Calculated properties

* Rb2OsBrCl6 (P-1): r2SCAN+rVV10 formation energy -1.3 eV per atom
* TiTaRh2 (P4/mmm): r²SCAN formation energy -0.6 eV per atom
* monoclinic Li3TbEr2Se6 (C2/m): r²SCAN formation energy -2.0 eV per atom
* Ti4CrPd3 (P4/mmm): r²SCAN formation energy -0.4 eV per atom